Computed values

gaseous SeO2(OH), name: hydroxodioxoselenium by ωB97M-V without VV10//ωB97X-D3(BJ) (remark: not checked against measurements) => static isotropic electronic polarizability α$_{iso}$ 6.35 Å³
gas-phase dissociative electron attachment e⁻ + Hmmp → mmp + H⁻, parent molecule: 1-methoxy-2-methyl-2-propanol, mmp: 1-methoxy-2-methyl-2-propoxyl radical by ωB97M-V//ωB97X-D3(BJ) (remark: not checked against measurements) => thermochemical threshold E$_{th}$(0 K) 3.73 eV
carbon-doped GaAs (F-43m) with a dopant concentration of 3.4×10²⁰ atoms/cm³ (1.56% of the arsenic replaced), periodic array of neutral dopants, at the undoped r2SCAN lattice, no spin-orbit coupling by TASK on r2SCAN geometries (remark: not checked against measurements) => ΔE$_V$ on doping (host-core aligned) 0.017 eV, remaining spectral weight at the top of the valence band 99 %, C character at the top of the valence band 0.9 %, host-core-aligned shift of the conduction band minimum (CBM) with doping -0.092 eV, conduction-band-edge spectral weight after doping 87 %, projection of the CBM state onto C 2.4 %
Hf(OiPr)4 adsorbed on bare Cu(111), coverage 0.67 per nm², intact by r2SCAN+rVV10 => shortest Hf(adsorbate)-Cu(surface) bond length 3.16 angstrom, shortest O(adsorbate)-Cu(surface) bond length 2.13 angstrom, largest adsorption-induced change in Hf-O bond length 0.077 angstrom, largest adsorption-induced change in C-O bond length 0.032 angstrom, largest adsorption-induced change in C-H bond length 0.012 angstrom
an O vacancy near the interface of SiO2 on Si(111), 1.0 Å into the amorphous SiO2 from interface 2, at a site bonded to 2 Si by r²SCAN (remark: one site in one model; not converged with the cell's size; the same calculation in HSE06 missed its lab check) => Hubbard U of the defect level, U_eff, with q = +1 as the middle charge state -2.10 eV
the gas-phase reaction AlH2(NEt2) → AlH + HNEt2 by transition-state theory on ωB97M-V//PBE0-D3(BJ) (remark: not checked against measurements; the program warned about an electronic state) => log10 k∞ (s⁻¹) at 200 °C -18.2, log10 k∞ (s⁻¹) at 300 °C -12.6, log10 k∞ (s⁻¹) at 400 °C -8.7
α-Al$_2$O$_3$(0001), hydroxylated, 15.3 bridging OH groups/nm², reaction O-H* + O-Si(OEt)3* → (O)2Si(OEt)2* + EtOH (later ligand exchange; following O-H* + Si(OEt)4 → O-Si(OEt)3* + EtOH; the grafted Si is bonded to one O of the surface), 1.37 nm² cell by transition-state theory on ωB97M-V//r2SCAN+rVV10 (remark: r2SCAN+rVV10 missed its lab check on barriers) => log10(k/s⁻¹) at 100 °C -3.8, log10(k/s⁻¹) at 200 °C -0.4, log10(k/s⁻¹) at 300 °C 1.8, log10(k/s⁻¹) at 400 °C 3.3
gas-phase reaction TaF2Cl3 → TaFCl3 + F by a collision-limit estimate on r2SCAN-D4//PBE0-D3(BJ) (remark: not checked against measurements) => maximum possible log10 k∞ at 200 °C, k∞ in s⁻¹ -42.4, maximum possible log10 k∞ at 300 °C, k∞ in s⁻¹ -31.8, maximum possible log10 k∞ at 400 °C, k∞ in s⁻¹ -24.4